Simulation summary

tetragonal NbTiSr2O6 in P4/mmm, tetragonal (under uniaxial strain of -0.8% in the [001] direction) was studied in r2SCAN meta-GGA, where its density of states within about 0.2 eV of the Fermi energy equals 0.196 states/eV per atom.